DFT results

At the PBEsol+D3 level, the (100) surface of Cd2HgSSe2 in I-4m2 (8.5 Å film) shows a VBM depth below vacuum of 5.68 eV. At the r2SCAN+SOC level, a (10-10) slab of BaPd<sub>2</sub>Au in R-3m (8.0 Å thick film) (remark: doubtful: it includes the strain energy of another functional's geometry) shows a surface energy per unit area of 1.11 J/m^2. According to WC, the Mg<sub>Ta</sub> defect in TaTe<sub>4</sub> in C2/c (sublattice concentration 1/6) (remark: doubtful: it includes the strain energy of another functional's geometry) has an energy of substitution of 0.25 eV. According to OFR2, the Ga<sub>Zn</sub> defect (next to 10 Zn) in MgHfZn<sub>11</sub> in P-1 (sublattice concentration 1/22) has an average DOS within approximately ±0.4 eV of the Fermi level of 0.236 states/eV per atom. According to mBEEF, Bi substituting for Ca in CaY2HfAs4 in P2/m (1 in 4) has an average DOS within approximately ±0.4 eV of the Fermi level of 0.128 states/eV per atom. According to DFT-r2SCAN, the neutral Sc<sub>i</sub> defect in Sc<sub>2</sub>S<sub>3</sub> in R-3 (30-atom supercell) (remark: doubtful) has a total magnetization of the cell of 0.127 Bohr magnetons and a maximum local spin moment of 0.040 Bohr magnetons. At the DFT-HSE06 level, the neutral Co<sub>Ni</sub> defect in Zr<sub>4</sub>CoNi in I422 (24-atom supercell) shows an average DOS within approximately ±0.4 eV of the Fermi level of 0.869 states/eV per atom. At the PET-OMat-S (machine-learned potential) level, cubic Mg<sub>2</sub>Ge shows a mean atomic volume of 22.0 Å³ per atom. According to r2SCAN+rVV10, the Fe<sub>Hf</sub> defect in HfPt<sub>2</sub>Ni in P4/mmm (sublattice concentration 1/8) has an average DOS within approximately ±0.4 eV of the Fermi level of 0.338 states/eV per atom, a spin polarisation in the vicinity of the Fermi level of -28.66 %, a total magnetization of the cell of 4.932 Bohr magnetons and a maximum local spin moment of 3.644 Bohr magnetons. At the r2SCAN+rVV10 level, LaYSc<sub>6</sub> in P-6m2 shows an average DOS within approximately ±0.4 eV of the Fermi level of 1.591 states/eV per atom. According to DFT-HSE06, a (101) slab of CaPd<sub>2</sub>Au<sub>4</sub> in I4/mmm (8.4 Å thick film) (remark: doubtful: it includes the strain energy of another functional's geometry) has a surface energy per unit area of 1.04 J/m^2. According to OFR2, SrPtAl3 in Fmm2 has an average DOS within approximately ±0.4 eV of the Fermi level of 0.458 states/eV per atom. According to PET-OMat-S (machine-learned potential), the neutral Ti<sub>V</sub> defect in TiV<sub>2</sub>Mn in Immm (36-atom simulation cell, with respect to the elemental phases) has a defect formation enthalpy ΔH<sub>f</sub> of 0.17 eV. According to r2SCAN+SOC, a (10-10) slab of ScZrSnC in P6<sub>3</sub>mc (11.6 Å thick film) (remark: doubtful: it includes the strain energy of another functional's geometry) has a surface energy per unit area of 2.06 J/m^2. At the MVS level, a thin film exposing the (001) face of Mg<sub>2</sub>Pd<sub>4</sub>Sn<sub>3</sub> (~9 Å thick ({0001} of the parent hexagonal lattice), outermost Sn replaced by Ga) shows a calculated electronic band gap of 0.00 eV. According to HISS, a (010) slab of CdHg<sub>4</sub>ZnS<sub>6</sub> in Cm (6.1 Å thick film) has a VBM depth below vacuum of 6.56 eV. According to DFT-r2SCAN, the In<sub>Ge</sub> defect in Fe<sub>3</sub>Sn<sub>2</sub>Ge in P6/mmm (sublattice concentration 1/6) (remark: not the ground state) has an energy of substitution of -0.07 eV. At the DFT-HSE06 level, a thin film exposing the (100) face of Fe<sub>2</sub>O<sub>3</sub> (ca. 10 Å thick, outermost iron exchanged for cobalt) shows a maximum local spin moment of 2.242 Bohr magnetons. At the DFT-r2SCAN level, Cu substituting for Ni in MnNiZn6 in P4/mmm (1 in 4) shows a length of lattice vector a of 5.329 Å, a unit-cell edge length c of 3.735 Å, a mean distance between the dopant and its 12 nearest neighbours of 2.659 Å and a volume change per atom of 0.661 %. According to DFT (LDA), a (010) slab of wurtzite-derived ZnTiN<sub>2</sub> (13.0 Å thick film) has a calculated electronic band gap of 1.82 eV. According to DFT-r2SCAN, the Zr<sub>Hf</sub> defect (site 1 of 3) in Hf<sub>5</sub>Zn in Cmmm (sublattice concentration 1/30) has an average DOS within approximately ±0.4 eV of the Fermi level of 0.947 states/eV per atom. According to rMS-RPBEl, SrAgAlGa<sub>5</sub> in P4mm has an enthalpy of formation of -0.25 eV atom⁻¹. According to rVV10, a 2D sheet of PbMn<sub>2</sub>Br<sub>6</sub> in C2/m (1 ML) (remark: doubtful) has a hole effective mass (harmonic mean over directions) of 0.861 m_0. According to r2SCAN+SOC, a (010) slab of VMo<sub>3</sub> in Immm (6.5 Å thick film) has a surface energy per unit area of 3.17 J/m^2.